Simulation summary

## (2×1)-reconstructed Si(100) surface with each dimer atom capped by one H, surface Si atom (bonded to H and 3 Si, and to Ni of the adsorbate; 0.2 Å below the adsorbate-free surface's top heavy atom) beside the adsorbed product of the step Si-H* + Ni(iPr-amd)2 → Si-Ni(iPr-amd)* + HiPr-amd (iPr-amd = N,N'-diisopropylacetamidinato), areal coverage of 0.85 per square nanometer
r2SCAN ΔSCF on r2SCAN+rVV10 geometries results
remark: its lab check passed, but had no case like this; the product may have lower forms
Si 2p3/2 binding energy (referenced to the vacuum level of the adsorbate-free surface, calibrated to one measured line): 104.07 eV
Si 2p3/2 binding energy shift relative to the substrate peak: 0.22 eV
initial-state Si 2p3/2 chemical shift referenced to the substrate signal: 0.10 eV
final-state relaxation term in BE(Si 2p3/2) − BE(substrate Si 2p3/2): 0.12 eV